{"compound": "BaLa2Se3", "space_group": "P-3m1", "method": "HSE06 hybrid DFT", "formation energy [eV per atom]": -2.22}